First-principles data

Compound, Space group, System, observed, Theory, Result
rhombohedral FeNi, R3̄m, -, "Fe0.5Ni0.5 (alloy, Fm-3m): ordered moment 2.54 μB (single crystal, for Fe, 300 K, disordered, neutron scattering)", r2SCAN, density of electronic states g(E) within roughly 0.4 eV on either side of the Fermi level 0.825 states/eV per atom; spin polarization P close to the Fermi level -68.30 %; maximum spin magnetic moment on a single atom 2.831 μ_B
trigonal Mo₂Nb₂TiN₅, P3m1, "neutral vacant Nb site (site 1 of 2), supercell size: 40 atoms", -, PBE, density of electronic states g(E) within roughly 0.4 eV on either side of the Fermi level 0.395 states/eV per atom